DFT results

[DFT (LDA)] rhombohedral GeSiPAs (space group R3m, #160): enthalpy of formation = 0.22 eV/atom
[DFT-PBEsol] hexagonal TiAs (space group P6_3/mmc, #194): enthalpy of formation = -0.89 eV/atom
[PET-MAD-S 1.6 (machine-learned potential)] Cs2NaBiF6 (space group P4/mmm): enthalpy of formation = -2.82 eV/atom
[DFT-PBE] rhombohedral Bi2AlRuO6 (space group R3, #146): enthalpy of formation = -1.46 eV/atom
[optB86b-vdW] hexagonal ordered In0.5Ga0.5Te (space group P-6m2, #187): enthalpy of formation = -0.29 eV/atom
[TPSS] SrAg2ZrSn2 (space group R3m) (remark: doubtful: it includes the strain energy of another functional's geometry): enthalpy of formation = -0.28 eV/atom
[DFT-PBEsol] orthorhombic Hg2ZnSe2Te (space group Immm, #71): enthalpy of formation = -0.13 eV/atom
[DFT (r2SCAN)] tetragonal BaCaCr2O6 (space group P4/mmm, #123) (remark: not the ground state; doubtful: it includes the strain energy of another functional's geometry): enthalpy of formation = -2.59 eV/atom
[DFT (r2SCAN)] monoclinic ordered Hf0.5Zr0.5N (space group C2/m, #12), C2/m order: enthalpy of formation = -2.00 eV/atom
[PET-OMat-S (machine-learned potential)] trigonal Rb2CuBiCl6 (space group P-3m1, #164): enthalpy of formation = -1.41 eV/atom
[DFT (r2SCAN)] cubic Sr2PbNbO6 (space group Fm-3m, #225): enthalpy of formation = -2.55 eV/atom
[DFT (LDA)] trigonal Sn7C (space group P3m1, #156) (remark: doubtful: it includes the strain energy of another functional's geometry): enthalpy of formation = 0.51 eV/atom
[DFT (r2SCAN)] orthorhombic ordered Pd2Ge0.75Si0.25 (space group Pmm2, #25): enthalpy of formation = -0.40 eV/atom
[DFT (r2SCAN)] tetragonal Li5ZrNAs2 (space group P4/mmm, #123): enthalpy of formation = -0.87 eV/atom
[DFT (LDA)] rhombohedral SnAs2P2I2 (space group R3m, #160): enthalpy of formation = 0.03 eV/atom
[PET-OMat-S+D3(BJ) (machine-learned potential)] CdSnS3 (space group R-3): enthalpy of formation = -0.55 eV/atom
[vdW-DF-C09] rhombohedral Ti5AlSiC3 (space group R3m, #160): enthalpy of formation = -0.92 eV/atom
[rev-vdW-DF2] rhombohedral GeSn6C7 (space group R3m, #160): enthalpy of formation = 1.00 eV/atom
[MACE-MPA-0 (machine-learned potential)] tetragonal Hf2GeTiO8 (space group P-42m, #111): enthalpy of formation = -3.08 eV/atom
[DFT (r2SCAN)] Na2GeO3 (space group Cmc21) (remark: doubtful: it includes the strain energy of another functional's geometry): enthalpy of formation = -1.97 eV/atom
[PBE+U] monoclinic Mg2MnTa2O8 (space group C2/c, #15): enthalpy of formation = -3.11 eV/atom
[DFT-PBEsol] monoclinic ordered Mg0.75Zn0.25O (space group C2/m, #12), C2/m order with 46% unlike pairs: enthalpy of formation = -2.47 eV/atom
[optB88-vdW] PbSi3C3Sn (space group P3m1) (remark: doubtful: it includes the strain energy of another functional's geometry): enthalpy of formation = 0.20 eV/atom
[DFT (LDA)] cubic Ni3Si (space group Fm-3m, #225) (remark: doubtful: it includes the strain energy of another functional's geometry): enthalpy of formation = -0.41 eV/atom [expt.: Ni3Si (Pm-3m): formation enthalpy -149 kJ/mol (298 K)]
[PET-OMAD-S (machine-learned potential)] hexagonal Ca3Ag3AsP2 (space group P-6, #174): enthalpy of formation = -0.81 eV/atom
[DFT-PBE] Ti10FeSb5 (space group I422): enthalpy of formation = -0.47 eV/atom
[PET-MAD-S 1.6 (machine-learned potential)] trigonal Ge2ScGaTe5 (space group P3m1, #156) (remark: doubtful: it includes the strain energy of another functional's geometry): enthalpy of formation = -0.47 eV/atom
[PET-OMat-S+D3(BJ) (machine-learned potential)] triclinic In7As3PSb3 (space group P1, #1): enthalpy of formation = -0.10 eV/atom
[DFT-PBE] MgZn5O6 (space group Cm): enthalpy of formation = -1.64 eV/atom
[RPBE] monoclinic Mo3FeN4 (space group P2/m, #10) (remark: doubtful: it includes the strain energy of another functional's geometry): enthalpy of formation = -0.32 eV/atom
[PET-MAD-S 1.6+D3(BJ) (machine-learned potential)] rhombohedral ordered AlP0.8As0.2 (space group R3m, #160): enthalpy of formation = -0.69 eV/atom
[DFT (r2SCAN)] trigonal Cd5HgTe6 (space group P3m1, #156) (remark: doubtful: it includes the strain energy of another functional's geometry): enthalpy of formation = -0.49 eV/atom